Compound  Space group  System  Theory  Remark  Result
wurtzite GaN  P63mc  Be on Ga's site next to Si on Ga's site, charge 0  r²SCAN  such values missed their lab check, which had only other elements  ΔE_B(Ga 2p) relative to the perfect crystal (initial state, mean of 4 atoms 2.7 Å from the defect centre) 0.05 eV; initial-state ΔBE(Ga 2p) vs. defect-free crystal (single atom at r = 3.9 Å from defect center) -0.16 eV; ΔE_B(Ga 2p) relative to the perfect crystal (initial state, mean of 2 atoms 4.5 Å from the defect centre) -0.15 eV; ΔE_B(Ga 2p) relative to the perfect crystal (initial state, mean of 2 atoms 4.6 Å from the defect centre) 0.23 eV
β-Ga2O3  -  magnesium–fluorine defect pair (Mg(Ga)–F(O)), defect charge 0, 3-fold O site (O–Ga 1.84–1.94 Å) and 6-fold Ga site (Ga–O 1.94–2.07 Å)  r²SCAN  such values missed their lab check, which had only other elements  initial-state ΔBE(Ga 2p) vs. defect-free crystal (single atom at r = 2.5 Å from defect center) 0.37 eV; initial-state ΔBE(Ga 2p) vs. defect-free crystal (single atom at r = 2.6 Å from defect center) 0.62 eV; initial-state ΔBE(Ga 2p) vs. defect-free crystal (single atom at r = 3.8 Å from defect center) -0.24 eV